Computed values

| Compound | Symmetry | Functional | Powder d [pm/V] | Largest d with pump and harmonic polarised alike [pm/V] | Miller ratio [pm/V] |
|---|---|---|---|---|---|
| monoclinic CdAg$_{2}$SiTe$_{3}$S | Cm | r2SCAN | 79.3 | 140 | 0.195 |
| orthorhombic SnOF$_{2}$ | Pca2$_{1}$ | r2SCAN | 1.39 | 3.26 | 0.186 |
| tetragonal ordered Mg$_{0.25}$Zn$_{0.75}$Te | I-42m | r2SCAN | 31.9 | 43.6 | 0.148 |
| LaSiBO5 | P31 | r2SCAN | 0.67 | 0.97 | 0.057 |